Computed values

Ta2Pd9Te in P4/mmm, Nb substituting for Ta, 1 in 4 by HSE06 → electronic DOS in a window of about ±0.4 eV centered on the Fermi energy 0.297 states/eV per atom
ordered Ga0.125Al0.875P0.5As0.5 in P1, #1, neutral missing phosphorus atom (site 4 of 4), 32-atom cell by HSE06 → computed energy of the lowest unoccupied state relative to the highest occupied state 0.000 eV
Fe7Ni in P4/mmm, #123, cobalt replacing nickel, 1 in 4 by r2SCAN → electronic DOS in a window of about ±0.4 eV centered on the Fermi energy 0.844 states/eV per atom, near-EF spin polarization -65.92 %, total magnetic moment per cell 77.03 μ_B, largest atomic spin magnetic moment 2.653 μ_B
ZrBrClI2 in C2, #5 by r2SCAN+D3(BJ) → ΔEf -1.66 eV per atom
Ta2Nb3Ru in Cmmm, #65, (010) surface plane, 13.6 Å film by r2SCAN → surface energy 2.49 J/m^2
Sc3CuZn3Si2 in P-62m, (10-10) surface, 22.1 Å film by r2SCAN → vacuum work function 3.45 eV
Na2TlFeO4 in P2/m, #10, hafnium replacing thallium, 1 in 4 by PBEsol (remark: doubtful) → total magnetic moment per cell 0.000 μ_B, largest atomic spin magnetic moment 3.725 μ_B
Li3ClI2 in Imm2, #44, neutral argon at an interstitial site, 30-atom cell by evGW0@r2SCAN → computed largest energy gap near the Fermi level 6.835 eV, computed energy of the lowest unoccupied state relative to the highest occupied state 6.835 eV
RuTlF6 in R-3m, #166 by r2SCAN → orientationally averaged effective hole mass (harmonic average) 2.114 m_0, largest atomic spin magnetic moment 1.830 μ_B
2H-TaS2, cadmium replacing tantalum, 1 in 8 by SevenNet-l3i5 (machine-learned potential) (remark: doubtful: it includes the strain energy of another functional's geometry) → energy of substitution 3.52 eV
CsRbSb2S4 in C2 by HSEsol → computed direct gap Eg,dir 2.588 eV, orientationally averaged effective hole mass (harmonic average) 1.720 m_0
TiAu2 in I4/mmm, Cd substituting for Au, 1 in 18 by PBEsol → energy of substitution 0.98 eV